ordered Zn0.5Hg0.5Se0.25Te0.5S0.25 (space group P1, No. 1) was studied in DFT-PBEsol, where its formation energy referenced to the Cm phases of Zn4SeTe2S and Hg4SeTe2S equals 6.318 meV/atom.